When Mn3Ga2Si4 [Cmcm] is calculated with r²SCAN, the min ω_opt(Γ) is 119 cm^-1 and the frequency of the highest optical mode at q = 0 neglecting LO–TO splitting is 451 cm^-1.